Simulation summary

Within r²SCAN+rVV10, monoclinic (P21/c) ZrO2 with Nb on 6.25% of the cation sites and N on 3.12% of the anion sites (stress-free, one quasi-random Zr30Nb2O62N2 cell) (remark: not checked against measurements) is found to have an energy relative to the polar orthorhombic Pca2_1 phase of -40.3 meV per formula unit.